HSE06 hybrid DFT run on monoclinic hafnium oxide, H–C defect pair (Hᵢ–C_O) finished: spin magnetic moment in the +3 charge state = 0 μ_B, spin magnetic moment in the +1 charge state = 0 μ_B, spin magnetic moment in the -1 charge state = 0 μ_B, spin magnetic moment in the -3 charge state = 0 μ_B
r2SCAN meta-GGA run on monoclinic KBiO₂ [C2/c], (111̄) surface plane, K termination above O finished: computed band gap at the surface = 2.15 eV
r2SCAN meta-GGA run on orthorhombic lanthanum indate, (100) surface plane, 2 O termination above LaO finished: surface energy = 1.2 J m⁻²
r2SCAN meta-GGA run on orthorhombic Pd₂Al [Pnma], (100) surface plane, Pd termination above Pd finished: outward relaxation of surface Pd atoms relative to the slab center = -0.17 Å
r2SCAN meta-GGA run on orthorhombic NbSn₂ [Fddd], (010) surface plane, a half-occupied layer of Nb₂Sn₂ termination above Sn finished: mean tensile surface stress (τ_11 + τ_22)/2 = 0.9 N/m
r²SCAN+rVV10 with HSE06 band edges run on Ba3TiS5 [I4/mcm], Ti vacancy, in the growth that favours it most (remark: further charges may be stable) finished: defect formation energy ΔH_D,q (q = +2, E_F = E_V) = 0.44 eV, defect formation energy ΔH_D,q (q = +1, E_F = E_V) = 1.33 eV, defect formation energy ΔH_D,q (q = 0, E_F = E_V) = 1.92 eV, defect formation energy ΔH_D,q (q = -1, E_F = E_V) = 3.40 eV, defect formation energy ΔH_D,q (q = -2, E_F = E_V) = 4.39 eV, defect formation energy ΔH_D,q (q = -4, E_F = E_V) = 7.72 eV
r²SCAN with HSE06 band edges run on tetragonal Ta₄Co₅As₅ [I4̄], interstitial H atom (Hᵢ), in the growth that favours it most finished: formation energy (E_F = E_g/2) = 1.04 eV
r²SCAN with HSE06 band edges run on cubic yttrium oxide, interstitial Mg atom (Mgᵢ) finished: no. of unpaired electrons for defect charge +2 = 0.00, no. of unpaired electrons for defect charge +1 = 1
HSE06 hybrid DFT run on zinc-blende gallium phosphide, vacancy–Te defect pair (V_P–Te_P) (remark: Te_P–v_P can rearrange into a lower defect) finished: (+2/0) level relative to the valence band maximum = 0.80 eV, (+2/0) level's depth below the conduction band minimum = 1.44 eV
r2SCAN meta-GGA run on orthorhombic calcium titanate, (010) surface plane, O termination above Ti, from the bulk band edges finished: conduction band minimum below the vacuum level = 4.2 eV
r2SCAN meta-GGA run on α-VIr, (100) surface plane, a half-occupied layer of Ir termination above V finished: E_vac − E_F = 4.3 eV
HSE06 hybrid DFT run on HgCd2S3 [Cc], S on Cd's site, site 4a at 0.0 0.25 0.5 (remark: further charges may be stable) finished: (+2/+1) level relative to the valence band maximum = 0.16 eV, (+2/+1) level's depth below the conduction band minimum = 1.36 eV, (+1/0) level relative to the valence band maximum = 0.79 eV, (+1/0) level's depth below the conduction band minimum = 0.74 eV